First-principles data

* BiSnTaO6 (P-31c): r2SCAN with spin–orbit coupling valence spin splitting 0.00 meV, valence spin splitting coefficient α 0.00 eV Å, conduction spin splitting 0.00 meV, conduction spin splitting coefficient α 0.00 eV Å
* YSiBO$_{5}$ (P3$_{1}$): r2SCAN with spin–orbit coupling valence spin splitting 0.00 meV, conduction spin splitting 0.00 meV
* Cs$_{3}$Bi$_{2}$Br$_{6}$Cl$_{3}$ (P$\bar{3}$m1): r2SCAN with spin–orbit coupling valence spin splitting 0.00 meV, valence spin splitting coefficient α 0.00 eV Å, conduction spin splitting 0.00 meV, conduction spin splitting coefficient α 0.00 eV Å
* Sr$_{5}$ZrTi$_{4}$O$_{15}$ (R$\bar{3}$m): r2SCAN with spin–orbit coupling valence spin splitting 0.00 meV, valence spin splitting coefficient α 0.00 eV Å, conduction spin splitting 0.00 meV, conduction spin splitting coefficient α 0.00 eV Å
* ordered Rb$_{2.5}$Li$_{0.5}$Sb (P6$_{3}$/mmc): r2SCAN with spin–orbit coupling valence spin splitting 0.00 meV, valence spin splitting coefficient α 0.00 eV Å, conduction spin splitting 0.00 meV, conduction spin splitting coefficient α 0.00 eV Å
* PCl$_{5}$ (C2/m): r2SCAN with spin–orbit coupling valence spin splitting 0.00 meV, valence spin splitting coefficient α 0.00 eV Å, conduction spin splitting 0.00 meV, conduction spin splitting coefficient α 0.00 eV Å
* Rb$_{5}$LiO$_{2}$Te (P4/mmm): r2SCAN with spin–orbit coupling valence spin splitting 0.00 meV, valence spin splitting coefficient α 0.00 eV Å, conduction spin splitting 0.00 meV, conduction spin splitting coefficient α 0.00 eV Å
* Li2In2GeS6 (Cc): r2SCAN with spin–orbit coupling valence spin splitting 0.00 meV, conduction spin splitting 0.00 meV
* Cu$_{2}$MgRh$_{4}$S$_{8}$ (R$\bar{3}$m): r2SCAN with spin–orbit coupling valence spin splitting 0.00 meV, valence spin splitting coefficient α 0.00 eV Å, conduction spin splitting 0.00 meV, conduction spin splitting coefficient α 0.00 eV Å
* orthorhombic LaP$_{5}$O$_{14}$: r2SCAN with spin–orbit coupling valence spin splitting 0.00 meV, valence spin splitting coefficient α 0.00 eV Å, conduction spin splitting 0.00 meV, conduction spin splitting coefficient α 0.00 eV Å
* Cs$_{2}$LiGeCl$_{5}$ (Cmc2$_{1}$): r2SCAN with spin–orbit coupling valence spin splitting 3 meV, conduction spin splitting 0.00 meV
* RaPdO$_{2}$ (Cmcm): r2SCAN with spin–orbit coupling valence spin splitting 0.00 meV, valence spin splitting coefficient α 0.00 eV Å, conduction spin splitting 0.00 meV, conduction spin splitting coefficient α 0.00 eV Å
* C$_{9}$H$_{13}$NO$_{6}$ (P2$_{1}$): r2SCAN with spin–orbit coupling valence spin splitting 0.00 meV, conduction spin splitting 0.00 meV
* Al2Te2Se (Imm2): r2SCAN with spin–orbit coupling valence spin splitting 8 meV, valence spin splitting coefficient α 0.37 eV Å, conduction spin splitting 0.00 meV
* Zn3TeO6 (R3): r2SCAN with spin–orbit coupling valence spin splitting 19 meV, conduction spin splitting 0.00 meV
* La$_{2}$GeI$_{2}$ (P$\bar{3}$m1): r2SCAN with spin–orbit coupling valence spin splitting 0.00 meV, valence spin splitting coefficient α 0.00 eV Å, conduction spin splitting 0.00 meV, conduction spin splitting coefficient α 0.00 eV Å
* KLiGa$_{2}$H$_{8}$ (R$\bar{3}$): r2SCAN with spin–orbit coupling valence spin splitting 0.00 meV, valence spin splitting coefficient α 0.00 eV Å, conduction spin splitting 0.00 meV, conduction spin splitting coefficient α 0.00 eV Å
* CsRb(IO$_{3}$)$_{2}$ (Pm): r2SCAN with spin–orbit coupling valence spin splitting 16 meV, valence spin splitting coefficient α 0.27 eV Å, conduction spin splitting 120 meV, conduction spin splitting coefficient α 0.98 eV Å
* anatase TiO$_{2}$: r2SCAN with spin–orbit coupling valence spin splitting 0.00 meV, valence spin splitting coefficient α 0.00 eV Å, conduction spin splitting 0.00 meV, conduction spin splitting coefficient α 0.00 eV Å
* K3H2I (P-3m1): r2SCAN with spin–orbit coupling valence spin splitting 0.00 meV, valence spin splitting coefficient α 0.00 eV Å, conduction spin splitting 0.00 meV, conduction spin splitting coefficient α 0.00 eV Å
* Ca$_{2}$AgBiS$_{4}$ (Fmm2): r2SCAN with spin–orbit coupling valence spin splitting 24 meV, valence spin splitting coefficient α 0.55 eV Å, conduction spin splitting 310 meV, conduction spin splitting coefficient α 3.2 eV Å
* BaHgGeS$_{4}$ (Ama2): r2SCAN with spin–orbit coupling valence spin splitting 0.00 meV, conduction spin splitting 0.00 meV, conduction spin splitting coefficient α 0.07 eV Å
* C8H6Cl2O2 (P-1): r2SCAN with spin–orbit coupling valence spin splitting 0.00 meV, valence spin splitting coefficient α 0.00 eV Å, conduction spin splitting 0.00 meV, conduction spin splitting coefficient α 0.00 eV Å
* C$_{13}$H$_{14}$N$_{6}$O$_{2}$ (P$\bar{1}$): r2SCAN with spin–orbit coupling valence spin splitting 0.00 meV, valence spin splitting coefficient α 0.00 eV Å, conduction spin splitting 0.00 meV, conduction spin splitting coefficient α 0.00 eV Å